Q: What does r²SCAN+rVV10 give for CuPd(110) deposited on Ga₂O₃(011̄2) (corundum structure) (remark: this method failed a lab check: a work of adhesion's change between two substrates)?
A: The ideal work of separation is 1.56 J m⁻², the work of adhesion W_ad (at most 2γ_metal) is 1.56 J m⁻² and the contact angle θ is 102 deg.